Computed values

crystal, symmetry, case, experimental value, functional, result
MnF2, #166, -, "MnF2 (P42/mnm): formation enthalpy = -189 kcal/mol (single crystal, 298 K)", r²SCAN+U, formation energy -2.86 eV/atom
SnGeS3, #14, -, -, rev-vdW-DF2, formation energy -0.43 eV/atom
BaSr5O6, C2/m, -, -, HSE06, calculated least direct gap 4.44 eV
LiNi2Ga3O7, #12, -, -, r²SCAN+U, calculated band gap 0.00 eV
YHfGe2N5, #14, -, -, r²SCAN, volume 14.2 Å³/atom
Al2TiS4, Pmmn, -, -, r²SCAN+rVV10, states at Fermi level 0.13 per eV per atom
ZrSi2S6, #14, -, -, r²SCAN+rVV10, magnetic moment 0.00 μB/atom
SrFeN, #63, -, -, r²SCAN, calculated band gap 0.42 eV
Ti2TaVN6, #146, -, -, r²SCAN, magnetic moment 0.00 μB/atom
Mn2VF6, P42/mnm, -, -, r²SCAN+U, magnetic moment 0.00 μB/atom
CdFeO3(1 0 0) surface, #62, -, -, r²SCAN, surface energy 0.89 J/m2
VCrRu2, Fm-3m, -, -, r²SCAN, shear modulus 105 GPa; Young's modulus 275 GPa
TiRu2Te6, Pnnm, no spin, -, r²SCAN+rVV10, density 7.41 g/cm³; cohesive energy 4.05 eV/atom; states at Fermi level 0.53 per eV per atom
Rb2GeF6, #71, -, -, a fit to the RPA's screening (on r²SCAN's bands), inverse range of the screening 1.39 Å⁻¹
MgHf, #164, non-spin-polarized, -, r²SCAN, formation energy 0.04 eV/atom
double perovskite Cs2NaBiBr6(1 1 1) surface, -, -, -, r²SCAN, surface energy 0.17 J/m2